Crystal & Symmetry & System & Functional & Remark & Surface formation energy [J/m^2] \\
\hline
Ca1 Ge2 Pd2 & #139 & (100)-oriented surface, film 8.7 angstroms in thickness & LDA & doubtful: it includes the strain energy of another functional's geometry & 1.2 \\